Simulation summary

Within DFT (r2SCAN), InSc2Sn (P4/mmm) is found to have a formation enthalpy of -0.58 eV/atom.